Calculated properties

## Ru_5 on Si(111):CH3, one CH3 per outermost Si atom, putative global minimum, unreacted with the surface
DFT-PBEsol results
remark: the same calculation in r2SCAN+rVV10 missed its lab check; a much lower form may have been missed; rests on an intact structure that is metastable against reacting with the surface
energy to split into supported clusters of 3 and 2 atoms: 6.92 eV

## adsorbed ruthenium cluster of 5 atoms on single-layer WS2, putative global minimum, unreacted with the surface
DFT-PBEsol results
remark: the same calculation in r2SCAN+rVV10 missed its lab check; rests on an intact structure that is metastable against reacting with the surface
energy to split into supported clusters of 3 and 2 atoms: 2.72 eV

## a 5-atom Ir cluster on monolayer MoS2, lowest form found, unreacted with the surface
r²SCAN+rVV10 results
remark: this method missed its lab check; rests on an intact structure that is metastable against reacting with the surface
energy to split into supported clusters of 3 and 2 atoms: 3.39 eV